DFT results

1. a-InGaZnO<sub>4</sub> model prepared by cooling at 270 K/ps, O atom (bonded to 1 In and 2 Zn at 1.88 to 2.04 Å), quenched structure 2, no defects: HSE06 on r2SCAN geometries (remark: such values missed their lab check; a learned potential made the glass) quadrupole coupling C_Q of ¹⁷O 5.49 MHz